Sn2Al3ZnY3 in P-62m, hexagonal by r2SCAN => unscreened plasma energy of free electrons 3.17 eV, least unscreened plasma energy over polarisations 3.07 eV, lowest plasmon 14.08 eV, sunlight absorbed by an opaque piece 43 %, daylight through a 10 nm film 15 %, width of hyperbolic range 0.00 eV
RuFe2Ta in F-43m, cubic by r2SCAN => unscreened plasma energy of free electrons 2.80 eV, lowest plasmon 16.29 eV, sunlight absorbed by an opaque piece 40 %, daylight through a 10 nm film 18 %, mean interband ε2 from 800 to 2500 nm 53
cerium in Cmcm, orthorhombic by r2SCAN => unscreened plasma energy of free electrons 4.65 eV, least unscreened plasma energy over polarisations 4.33 eV, lowest plasmon 11.31 eV, plasmonic quality −ε1/ε2 at 633 nm 0.36, sunlight absorbed by an opaque piece 28 %, daylight through a 10 nm film 12 %
LaNiZn2 in R3m by r2SCAN => unscreened plasma energy of free electrons 4.28 eV, least unscreened plasma energy over polarisations 2.77 eV, lowest plasmon 11.90 eV, plasmonic quality −ε1/ε2 at 633 nm 0.70, sunlight absorbed by an opaque piece 37 %, daylight through a 10 nm film 33 %
TmCo4B in P6/mmm by r2SCAN => unscreened plasma energy of free electrons 3.41 eV, least unscreened plasma energy over polarisations 2.87 eV, lowest plasmon 16.08 eV, plasmonic quality −ε1/ε2 at 633 nm 0.25, sunlight absorbed by an opaque piece 38 %, daylight through a 10 nm film 22 %
BaPtAuZn2 in I4mm by r2SCAN => unscreened plasma energy of free electrons 5.10 eV, least unscreened plasma energy over polarisations 4.78 eV, lowest plasmon 10.26 eV, plasmonic quality −ε1/ε2 at 633 nm 0.73, sunlight absorbed by an opaque piece 38 %, daylight through a 10 nm film 34 %
Cu3Pd4As in I4/mmm, tetragonal by r2SCAN => unscreened plasma energy of free electrons 5.15 eV, least unscreened plasma energy over polarisations 4.53 eV, plasmonic quality −ε1/ε2 at 633 nm 0.36, sunlight absorbed by an opaque piece 37 %, daylight through a 10 nm film 25 %, width of hyperbolic range 0.00 eV
Ba2Pt2Sb in C2/c by r²SCAN+rVV10 => unscreened plasma energy of free electrons 2.25 eV, least unscreened plasma energy over polarisations 1.61 eV, lowest plasmon 11.68 eV, sunlight absorbed by an opaque piece 54 %, daylight through a 10 nm film 33 %, width of hyperbolic range 0.12 eV